r²SCAN gives the 197Au Mössbauer spectrum of BaCaAu (P21/c) an Au Mössbauer ΔEQ of -0.97 mm/s, an EFG Vzz (Au) of -9.12 ×10²¹ V/m² and an electric field gradient asymmetry η at the gold nucleus of 0.16.
r²SCAN predicts that the 193Ir Mössbauer spectrum of Y3RhIr2 (P4/mmm) has an Ir Mössbauer ΔEQ of -0.13 mm/s.
r²SCAN gives the 193Ir Mössbauer effect in YIrSi2 (Cmcm) an Ir Mössbauer ΔEQ of 0.74 mm/s, an EFG Vzz (Ir) of 4.73 ×10²¹ V/m² and an electric field gradient asymmetry η at the iridium nucleus of 0.32.
r²SCAN gives the 193Ir Mössbauer effect in BaAgIrF6 (P312) an Ir Mössbauer ΔEQ of -0.32 mm/s, an EFG Vzz (Ir) of -2.06 ×10²¹ V/m² and an electric field gradient asymmetry η at the iridium nucleus of 0.00.